Computed values

adsorbate-free Al(111), F atom (in F4W; bonded to W) of the adsorbed product of the step WF5* → WF4* + F* (earlier: WF6 dissociates at its bond to F), coverage = 0.91/nm2 by r2SCAN+rVV10 (remark: not fully relaxed in its magnetic state; may be in another magnetic state; the product may have lower forms) → bond length F-W 1.87 Å, height above the adsorbate-free surface's top heavy atom 3.1 Å
bare hexagonal La2O3(0001), N atom (bonded to 2 C and Hf, and to La of the surface; one of 3 alike) of intact adsorbed HfCp(NMe2)3, coverage 0.83 per nm² by HSE06 ΔSCF on r2SCAN+rVV10 geometries (remark: its lab check passed, but had no case like this; a little less sure, as it converged slowly) → core-level N 1s binding energy (from the vacuum level of the adsorbate-free surface, calibrated to one measured line) 402.53 eV